Within HISS, CaGeO3 perovskite in Pnma (+1% uniaxial strain along [001], other dimensions held) is found to have a calculated smallest direct gap of 4.745 eV.
Within r²SCAN, C1 Si5 in #119 (+0.75% isotropic strain within the (001) plane) is found to have a unit-cell edge length a of 3.606 Å, a c of 15.34 Å, a calculated density of 2.538 g/cm3, a mean nearest-neighbour distance of 2.175 Å, a minimum first-shell coordination distance d_min of Si of 2.060 Å and a largest Si–ligand distance in the first coordination shell of 2.299 Å.
ordered Sc0.75In0.25N in #139 (-1% uniaxial strain parallel to [001]) was studied in r²SCAN, where its strain energy Es equals 1.221 meV/atom and its tension-positive uniaxial stress equals -3.124 GPa.
As1 La1 Pt1 in #109 was studied in SevenNet-0 (machine-learned potential), where its mean atomic volume equals 23 A^3/atom.
In1 N6 Sc2 Y3 in #12 (uniaxial strain ∥ [010]: +3.6%, transverse dimensions constant) was studied in HSE, where its calculated smallest direct gap equals 1.720 eV.
Nb3 Pd2 in #139 (-1.5% isotropic strain within the (001) plane) was studied in GGA-PBEsol, where its lowest Γ-point phonon frequency excluding acoustic modes (imaginary reported as negative) equals 84.74 cm-1.
Within r2SCAN+D3(BJ)-ATM, Ac3 Cs2 K1 Te6 in #12 (remark: doubtful: it includes the strain energy of another functional's geometry) is found to have a ΔH_mix relative to CsAcTe2 (R-3m) and KAcTe2 (R-3m) of 11.59 meV/atom.
Within r²SCAN, Ga7P3As2Sb2 in R3m is found to have a mean atomic volume of 23 A^3/atom.
Within PET-OMAD-S (machine-learned potential), ordered GaSe0.75S1.25 in #1 is found to have a polycrystalline transverse sound velocity of 2.065 km/s and a Debye temperature from elastic constants of 241.1 K.
Within HSE, Cd1 Pb3 S3 Se1 in #160 is found to have a calculated smallest direct gap of 1.111 eV.
Within GW (G0W0@HSE06), silver hexafluorotantalate in #132 is found to have a calculated smallest direct gap of 7.847 eV.
Cu2 La1 Y1 in #123 was studied in GGA-PBEsol, where its N(E) within ~0.2 eV of EF equals 0.863 states/eV per atom, its GH equals 24.60 GPa, its polycrystalline Young's modulus (Hill) equals 65.91 GPa, its single-crystal elastic constant C11 equals 90.46 GPa, its single-crystal elastic constant C12 equals 55.30 GPa and its single-crystal elastic constant C13 equals 55.99 GPa.
alpha-titanium in #194 (+0.5% uniaxial strain parallel to [11-20]) was studied in r²SCAN (remark: without LO-TO splitting), where its maximum zone-center phonon frequency (no LO-TO splitting) equals 170 cm-1.
Within HSE06+D3(BJ), P8SeS3 in P1 is found to have a calculated band gap Eg of 0.7 eV.
Bi1 Br6 K1 Na2 in #146 (under biaxial strain of +1.6% in the (0001) plane, other dimensions fixed) was studied in HSE, where its calculated band gap Eg equals 4.5 eV.
Cd1 Rh3 in #194 was studied in PET-MAD-S 1.6 (machine-learned potential), where its mean atomic volume equals 15 A^3/atom.
Al3 Co1 Re2 in #123 was studied in HISS, where its lowest Γ-point phonon frequency excluding acoustic modes (imaginary reported as negative) equals 117.0 cm-1.
Co1 Ni5 in #123 was studied in MACE-MPA-0 (machine-learned potential), where its mean atomic volume equals 11 A^3/atom.
Cu1 Mg3 Zn2 in #123 was studied in HSE12+SOC, where its N(E) within ~0.2 eV of EF equals 0.258 states/eV per atom.
Within r²SCAN, SrRu2As2 in I4/mmm is found to have a N(E) within ~0.2 eV of EF of 0.333 states/eV per atom.
Within GGA-PBEsol, NiCo2Ga3 in P4/mmm is found to have a N(E) within ~0.2 eV of EF of 0.525 states/eV per atom, a GH of 65.64 GPa, a polycrystalline Young's modulus (Hill) of 176.8 GPa, a single-crystal elastic constant C11 of 261.6 GPa, a single-crystal elastic constant C12 of 141.8 GPa and a single-crystal elastic constant C13 of 178.4 GPa.
VSbO5 in P4/nmm was studied in rVV10 (remark: doubtful: it relaxed to a cell whose proportions differ from the given one's by over 8%), where its orientationally averaged effective hole mass (harmonic average) equals 1.672 m_0, its GH equals 35.59 GPa, its polycrystalline Young's modulus (Hill) equals 91.61 GPa, its single-crystal elastic constant C11 equals 176.4 GPa and its single-crystal elastic constant C12 equals 93.17 GPa.
Within HSE06+D3(BJ), Hf2 Re1 S4 Se4 Ta1 in #12 is found to have a mean atomic volume of 20 A^3/atom.
Within r2SCAN+D3(BJ)-ATM+SOC, Al1 Ba1 Ga1 Se4 in #125 (-1.5% isotropic strain within the (001) plane) is found to have a strain energy Es of 2.641 meV/atom and a direction-averaged in-plane stress σip (positive for tension) of -1.007 GPa.
Within PET-OMat-S+D3(BJ) (machine-learned potential), ordered GaP0.75Sb0.25 in #38 (keeping the In4P3Sb lattice) is found to have a lowest Γ-point phonon frequency excluding acoustic modes (imaginary reported as negative) of 60.69 cm-1.
Within HSE, Cu1 Ni2 Ru1 in #187 (-2.25% uniaxial strain parallel to [1-100]) is found to have a calculated band gap Eg of 0.0 eV.
TaMoPt2 in Cmmm was studied in HSE, where its N(E) within ~0.2 eV of EF equals 0.533 states/eV per atom and its average Fermi velocity equals 4.626 10⁵ m/s.
Co3 Ga1 In2 Sc6 in #65 was studied in PET-OMat-S (machine-learned potential), where its polycrystalline transverse sound velocity equals 2.978 km/s and its Debye temperature from elastic constants equals 373.8 K.
Within SCAN, Mg1 O6 Sr1 W1 Y1 in #8 (keeping the CaMgYWO6 lattice) is found to have a N(E) within ~0.2 eV of EF of 0.478 states/eV per atom.
Within r²SCAN, calcium disilicide in #212 is found to have a calculated density of 2.490 g/cm3, a mean nearest-neighbour distance of 2.605 Å, a unit-cell edge length a of 6.356 Å and a mean distance between the calcium site and the 8 closest atoms of 3.178 Å. Experimentally, CaSi2 (R-3m) has a density of 2.5 g/cm³ (298 K).
Within PET-MAD-S 1.6+D3(BJ) (machine-learned potential), P2 Se1 in #11 is found to have a mean atomic volume of 21 A^3/atom.
Hf2 Li1 N3 in #164 was studied in PBE0-1/3, where its calculated smallest direct gap equals 5.151 eV.